r²SCAN shifted to the HSE06 gap predicts that Na2HoErS4 [P2/m] has a long-wavelength limit of the optical refractive index n_∞ of 2.21, an electronic part of the relative permittivity (ε_el) of 4.90, a refractive index n (λ = 589 nm) of 2.31, a Δn (long-wavelength limit) of 0.113, an optical birefringence at 589 nm of 0.140 and a constringence of 16. r²SCAN shifted to the HSE06 gap predicts that rhombohedral Cd₄SeF₆ [R3̄m] has a long-wavelength limit of the optical refractive index n_∞ of 2.04, an electronic part of the relative permittivity (ε_el) of 4.16, a refractive index n (λ = 589 nm) of 2.04, a Δn (long-wavelength limit) of 0.195, an optical birefringence at 589 nm of 0.115 and a direct absorption onset at α = 1 μm⁻¹ of 1.31 eV. r²SCAN+U shifted to the HSE06 gap gives Ba3Ni6V2O8(AsO4)4 [P1] a long-wavelength limit of the optical refractive index n_∞ of 1.92, an electronic part of the relative permittivity (ε_el) of 3.69, a refractive index n (λ = 589 nm) of 1.96, a Δn (long-wavelength limit) of 0.007, an optical birefringence at 589 nm of 0.009 and a constringence of 32. r²SCAN+rVV10 shifted to the HSE06 gap predicts that tetragonal Cs₂SrCaBi₂ [P4̄m2] has a long-wavelength limit of the optical refractive index n_∞ of 2.58, an electronic part of the relative permittivity (ε_el) of 6.67, a refractive index n (λ = 589 nm) of 3.28, a Δn (long-wavelength limit) of 0.002, an optical birefringence at 589 nm of 0.163 and a direct absorption onset at α = 1 μm⁻¹ of 1.84 eV. r²SCAN shifted to the HSE06 gap gives Tl3AgMg2F9 [C2/m] a long-wavelength limit of the optical refractive index n_∞ of 1.84, an electronic part of the relative permittivity (ε_el) of 3.40, a refractive index n (λ = 589 nm) of 1.83, a Δn (long-wavelength limit) of 0.126, an optical birefringence at 589 nm of 0.023 and a direct absorption onset at α = 1 μm⁻¹ of 1.49 eV. r²SCAN+rVV10 shifted to the HSE06 gap gives trigonal SbTeAt [P3m1] a long-wavelength limit of the optical refractive index n_∞ of 4.10, an electronic part of the relative permittivity (ε_el) of 16.8, a refractive index n (λ = 589 nm) of 5.20, a Δn (long-wavelength limit) of 0.315, an optical birefringence at 589 nm of 0.247 and a direct absorption onset at α = 1 μm⁻¹ of 1.04 eV. r²SCAN shifted to the HSE06 gap predicts that monoclinic Ra₂OsO₅(OH) [Cm] has a long-wavelength limit of the optical refractive index n_∞ of 2.18, an electronic part of the relative permittivity (ε_el) of 4.76, a refractive index n (λ = 589 nm) of 2.27, a Δn (long-wavelength limit) of 0.183, an optical birefringence at 589 nm of 0.244 and a direct absorption onset at α = 1 μm⁻¹ of 1.47 eV. r²SCAN shifted to the HSE06 gap predicts that monoclinic Cs₂Mo₅O₁₆ [C2/c] has a long-wavelength limit of the optical refractive index n_∞ of 2.06, an electronic part of the relative permittivity (ε_el) of 4.24, a refractive index n (λ = 589 nm) of 2.12, a Δn (long-wavelength limit) of 0.049, an optical birefringence at 589 nm of 0.053 and a constringence of 24. r²SCAN shifted to the HSE06 gap predicts that Ag2FeSnS4 [I-42m] has a long-wavelength limit of the optical refractive index n_∞ of 2.65, an electronic part of the relative permittivity (ε_el) of 7.01, a refractive index n (λ = 589 nm) of 3.11, a Δn (long-wavelength limit) of 0.023, an optical birefringence at 589 nm of 0.367 and a direct absorption onset at α = 1 μm⁻¹ of 1.71 eV. r²SCAN+rVV10 shifted to the HSE06 gap predicts that triclinic C₁₁H₁₉ClNNbOSi [P1̄] has a long-wavelength limit of the optical refractive index n_∞ of 1.74, an electronic part of the relative permittivity (ε_el) of 3.03, a refractive index n (λ = 589 nm) of 1.78, a Δn (long-wavelength limit) of 0.149, an optical birefringence at 589 nm of 0.169 and a constringence of 29. r²SCAN+rVV10 shifted to the HSE06 gap gives rhombohedral TlCeSe₂ [R3̄m] a long-wavelength limit of the optical refractive index n_∞ of 2.53, an electronic part of the relative permittivity (ε_el) of 6.41, a refractive index n (λ = 589 nm) of 2.72, a Δn (long-wavelength limit) of 0.005, an optical birefringence at 589 nm of 0.037 and a direct absorption onset at α = 1 μm⁻¹ of 2.22 eV. r²SCAN+rVV10 shifted to the HSE06 gap predicts that monoclinic Na₃YSc₂Te₆ [C2/m] has a long-wavelength limit of the optical refractive index n_∞ of 2.69, an electronic part of the relative permittivity (ε_el) of 7.23, a refractive index n (λ = 589 nm) of 3.15, a Δn (long-wavelength limit) of 0.228, an optical birefringence at 589 nm of 0.511 and a direct absorption onset at α = 1 μm⁻¹ of 2.32 eV.